La replacing Ti in the TiN(001) / a-HfO2 / TiN(001) stack with 5.2 O atoms per nm² in excess, interface #1, 1.2 Å from the electrode's outermost atomic layer, first shell of 5 N and 1 O, 8.6×10¹³/cm² | LAK (remark: one site in one model; includes a wider rearrangement of the stack; only its sign was checked against measurements) | Δφbn (positive if EWF rises): 0.14 eV
Nb replacing Al in amorphous Al2O3 between ruthenium (0001) electrodes, interface #1, 2.1 Å from the electrode's outermost atomic layer, first shell of 3 O and 2 Ru, 10.5×10¹³/cm² | LAK (remark: one site in one model; only its sign was checked against measurements) | Δφbn (positive if EWF rises): 0.02 eV